DFT results

Formula; Symmetry; System; Theory; Remark; Result
Ti2Ag; I4/mmm; -2.25% uniaxial strain along [001], other dimensions held; r²SCAN; -; "mean density of states in a window of roughly ±0.2 eV centred on EF 0.515 states/eV per atom; Fermi velocity averaged over the Fermi surface 4.014 10⁵ m/s; energy difference ΔE with respect to the unstrained lattice 3.874 meV per atom; uniaxial stress (tension positive) -3.564 GPa"
orthorhombic TaV3Ni4; Pmm2, no. 25; on the lattice of TaV3Pd4; r²SCAN; -; mean density of states in a window of roughly ±0.2 eV centred on EF 0.835 states/eV per atom
monoclinic Ba3Al2In4; C2/m, no. 12; at 3 GPa; r²SCAN; -; mean density of states in a window of roughly ±0.2 eV centred on EF 0.453 states/eV per atom
cubic GdAg2In; Fm-3m, no. 225; -; WC; -; "mean density of states in a window of roughly ±0.2 eV centred on EF 0.415 states/eV per atom; Fermi velocity averaged over the Fermi surface 6.314 10⁵ m/s; spin polarization ratio near the Fermi energy -25.82 %; largest local spin magnetic moment μ_spin 6.997 μ_B"
hexagonal Sc3FeGa3Ge2; P-62m, no. 189; -; PBEsol; -; mean density of states in a window of roughly ±0.2 eV centred on EF 0.366 states/eV per atom
hexagonal niobium(II) sulfide; P-6m2, no. 187; +1.5% biaxial strain in the (0001) plane; PBEsol; -; "mean density of states in a window of roughly ±0.2 eV centred on EF 0.617 states/eV per atom; Fermi velocity averaged over the Fermi surface 5.608 10⁵ m/s; energy difference ΔE with respect to the unstrained lattice 6.742 meV per atom; mean in-plane normal stress in the tension-positive convention 4.599 GPa"
tetragonal Sc4ZrCd5; P4/mmm, no. 123; -; rev-vdW-DF2; -; mean density of states in a window of roughly ±0.2 eV centred on EF 1.100 states/eV per atom
trigonal PtCo4Ni3; P3m1, no. 156; -; vdW-DF; -; "mean density of states in a window of roughly ±0.2 eV centred on EF 1.235 states/eV per atom; spin polarization ratio near the Fermi energy -72.36 %; largest local spin magnetic moment μ_spin 1.661 μ_B"
HfPd2In; P4/mmm; +1.5% uniaxial strain along [100], other dimensions held; LDA; -; "mean density of states in a window of roughly ±0.2 eV centred on EF 0.510 states/eV per atom; Fermi velocity averaged over the Fermi surface 4.020 10⁵ m/s; energy difference ΔE with respect to the unstrained lattice 2.325 meV per atom; uniaxial stress (tension positive) 2.794 GPa"
tetragonal Sc5Fe4Pd; P4/mmm, no. 123; -; r²SCAN; -; "mean density of states in a window of roughly ±0.2 eV centred on EF 0.684 states/eV per atom; spin polarization ratio near the Fermi energy -17.16 %; largest local spin magnetic moment μ_spin 2.531 μ_B"
tetragonal La2FeIr4Ga3; P-4m2, no. 115; -; HSE06; not the ground state; "mean density of states in a window of roughly ±0.2 eV centred on EF 0.396 states/eV per atom; spin polarization ratio near the Fermi energy -22.39 %; largest local spin magnetic moment μ_spin 3.596 μ_B"
Na2CuSbS4; Amm2; +3% biaxial strain in the (001) plane, other dimensions held; r²SCAN; doubtful; "mean density of states in a window of roughly ±0.2 eV centred on EF 0.712 states/eV per atom; energy difference ΔE with respect to the unstrained lattice 10.62 meV per atom"
Mg6MnAs2; P-62m; +1.5% uniaxial strain along [0001]; PBEsol+SOC; -; "mean density of states in a window of roughly ±0.2 eV centred on EF 0.617 states/eV per atom; largest local spin magnetic moment μ_spin 3.408 μ_B; largest single-atom μ_orb (magnitude) 0.031 μ_B"
orthorhombic PdLi4; Immm, no. 71; -; BEEF-vdW; -; mean density of states in a window of roughly ±0.2 eV centred on EF 0.332 states/eV per atom
orthorhombic BaPd2Zn5; Immm, no. 71; -; WC; -; mean density of states in a window of roughly ±0.2 eV centred on EF 0.443 states/eV per atom
monoclinic Ba2InBiP; P2_1/m, no. 11; at 0.5 GPa; HSE06; -; mean density of states in a window of roughly ±0.2 eV centred on EF 0.342 states/eV per atom